film of tetragonal Sn(100) on tetragonal Ta2Si(101) by r2SCAN+rVV10 => work of separation W_sep 2.50 J m-2, minimum interfacial distance 2.60 Å, CPD -0.0594 eV
film of cubic ScPdSb(110) on cubic SrTiO3(110) by r2SCAN+rVV10 => work of separation W_sep 1.66 J m-2, minimum interfacial distance 1.98 Å, interface dipole 0.281 eV
amorphous Nd0.6Sc0.4O1.5/4H-SiC by r2SCAN with hybrid band edges (remark: a learned potential made the glass; this method failed a lab check: barrier for electrons; 4f levels left out) => conduction-band edge of Nd0.6Sc0.4O1.5 above that of 4H-SiC 0.0800 eV
Ca(OH)2 on PtSeS by r2SCAN+rVV10 => E_bind 12.7 meV/Å², interlayer distance 2.29 Å, interface dipole -0.292 eV
hexagonal TaB2(10-11) contact on sodalite-type Ca4Al6O13(100), coincidence cell 2 by r2SCAN+rVV10 with HSE06 band edges (remark: this method failed a lab check: a barrier's change between two metals on one substrate) => barrier height ΦBn 2.74 eV, barrier height ΦBp 2.86 eV
film of hexagonal Sr(0001) on cubic KCl(100) by r2SCAN+rVV10 => minimum interfacial distance 3.25 Å, interface dipole 1.53 eV
scandium indium oxide Sc4In2O (I4/mmm, #139) by r²SCAN => calculated VBM–CBM gap 0.00 eV
film of hexagonal CdSe(10-10) on trigonal CaIr2P2(10-10) by r2SCAN+rVV10 => work of separation W_sep 1.14 J m-2, minimum interfacial distance 2.53 Å, interface dipole 1.37 eV
orthorhombic MgB4(101)/chalcopyrite AgInTe2(001) heterointerface by r2SCAN+rVV10 with HSE06 band edges => valence-band edge of MgB4 above that of AgInTe2 0.208 eV, conduction-band edge of MgB4 above that of AgInTe2 0.0846 eV
orthorhombic Bi2GeO5(100)/rock-salt CdO(100) heterointerface by r2SCAN+rVV10 with HSE06 band edges => valence-band edge of Bi2GeO5 above that of CdO -0.463 eV, conduction-band edge of Bi2GeO5 above that of CdO 2.19 eV
Cr3Si on SiGe(001) by r²SCAN => interface energy per unit area 2.16 J m-2
rhombohedral TlSbTe2(0001)/cubic GaAs(111)A heterointerface, coincidence cell 2 by r2SCAN+rVV10 with HSE06 band edges => valence-band edge of TlSbTe2 above that of GaAs -0.117 eV, conduction-band edge of TlSbTe2 above that of GaAs -1.31 eV
tetragonal ZnGeAs2(101)/cubic InP(110) heterointerface by r2SCAN+rVV10 with HSE06 band edges => valence-band edge of ZnGeAs2 above that of InP 0.498 eV, conduction-band edge of ZnGeAs2 above that of InP 0.137 eV
film of B2 TiTc(100) on cubic SrZrO3(100) by r2SCAN+rVV10 => minimum interfacial distance 2.09 Å, interface dipole 1.22 eV
film of trigonal Sb2Te(0001) on orthorhombic antiperovskite Sr3SiO(010) by r2SCAN+rVV10 => minimum interfacial distance 3.24 Å, interface dipole 1.57 eV
cubic SrSe(100)/rhombohedral Sb2Te3(0001) heterointerface by r2SCAN+rVV10 with HSE06 band edges => valence-band edge of SrSe above that of Sb2Te3 -0.321 eV, conduction-band edge of SrSe above that of Sb2Te3 2.41 eV
film of orthorhombic BaSiO3(001) on hexagonal MoSe2(0001) by r2SCAN+rVV10 => work of separation W_sep 0.323 J m-2, minimum interfacial distance 3.04 Å, interface dipole -0.420 eV
Ta2Se–monolayer HfS2 interface by r2SCAN+rVV10 with HSE06 band edges (remark: this method failed a lab check: a barrier's change between two contacts, against spectra) => barrier height ΦBn 0.229 eV, barrier height ΦBp 1.82 eV
Tc-Co-In compound TcCoIn (I4mm, #107), (102) facet by r²SCAN => surface formation energy 1.46 J m-2
copper gallium aluminum sulfide Cu2GaAlS4 (I-4, #82) by r²SCAN => average volume per atom 18.5 Å³ per atom
interface of SrZr0.75Hf0.25O3 with Ba0.5Ca0.5ZrO3, pseudomorphic on Ca0.5Pb0.5HfO3(001) by a dielectric-dependent hybrid with spin–orbit coupling (remark: this method failed a lab check: barrier for electrons) => conduction-band edge of Ba0.5Ca0.5ZrO3 above that of SrZr0.75Hf0.25O3 -0.490 eV
film of orthorhombic AlTaO4(001) on TiO2(101) [P42/mnm], coincidence cell 2 by r2SCAN+rVV10 => work of separation W_sep 2.77 J m-2, minimum interfacial distance 1.88 Å, interface dipole 0.791 eV
Fm-3m LaSb(100) on R-3 CaSnO3(0001) by r2SCAN+rVV10 (remark: this method failed a lab check: work of separation) => work of separation W_sep 0.688 J m-2
Pt(001) in contact with V2O5(001) by r2SCAN+rVV10 => interfacial distance 1.94 Å